Calculated properties

Pr₄NS₃Cl₃ (space group P6₃mc, no. 186), (112̄0) surface, outermost layer Cl (out of PrSCl), subsurface PrS (out of PrSCl) and Pr₂NSCl, from the bulk band edges | DFT (r2SCAN) (remark: 4f levels left out) | electron affinity 2.6 eV
AgCuCdSiTe₄ (space group I4̄, no. 82), (103) surface, outermost layer Ag, subsurface Te, from the bulk band edges | r2SCAN+rVV10 | electron affinity 4.2 eV
barium manganese niobate (space group P3̄m1, no. 164), (011̄2) surface, outermost layer a half-occupied layer of O, subsurface BaNbO, from the bulk band edges | hybrid DFT (HSE06) | electron affinity 2.1 eV
LaAgTeS (space group R-3m), (10-17) surface, ending in S over Te, from the bulk band edges | r2SCAN+rVV10 | electron affinity 3.5 eV
Ca₃Si₂P₄ (space group P2₁/c, no. 14), (010) surface, outermost layer Ca₂P, subsurface P, from the bulk band edges | DFT (r2SCAN) | electron affinity 3.3 eV
BeGeN₂ (space group I4̄2d, no. 122), (101) surface, outermost layer a half-occupied layer of N, subsurface Be, from the bulk band edges | hybrid DFT (HSE06) | electron affinity 2.9 eV
YCuS2 (space group P212121), (001) surface, ending in S over YCu, from the bulk band edges | hybrid DFT (HSE06) | electron affinity 4.2 eV
CuBS2 (space group P21), (10-1) surface, ending in Cu over S, from the bulk band edges | DFT (r2SCAN) | electron affinity 4.3 eV
LaSi₂P₆ (space group Cmc2₁, no. 36), (110) surface, outermost layer P, subsurface 2 P, from the bulk band edges | DFT (r2SCAN) | electron affinity 4.1 eV
Ge₃O₄ (space group Pbam, no. 55), (100) surface, outermost layer GeO, subsurface O, from the bulk band edges | hybrid DFT (HSE06) | electron affinity 3.7 eV
sodium cyanide phase III, (111) surface, outermost layer C, subsurface Na, from the bulk band edges | hybrid DFT (HSE06) | electron affinity 1.0 eV
Bi14MoO24 (space group P1), (112) surface, ending in BiO over Bi2O2 and Bi2O4, from the bulk band edges | DFT (r2SCAN) | electron affinity 2.3 eV